DFT results

Crystal, Symmetry, System, Theory, Remark, Principal ¹⁴N hyperfine value (smallest in size) [MHz], Principal ¹⁴N hyperfine value (middle in size) [MHz], Principal ¹⁴N hyperfine value (largest in size) [MHz], Core-polarization part of the isotropic ¹⁴N hyperfine coupling [MHz]
wurtzite aluminum nitride, P6₃mc, "germanium–germanium defect pair (Ge_Al–Ge_Al), charge -1, spin 1/2, about Cs symmetry, nucleus: N with 3 Al at 1.86 to 1.89 Å and 1 Ge at 2.03 Å, 4.34 Å from the atom with the most spin, mean of 2 alike", HSE06, this charge is never the stable one, 17.0, 17.1, 22.6, -1.47